rhombohedral BaCuZn$_2$ (R3m) by HSE06 → cell volume per atom 24.5 A^3/atom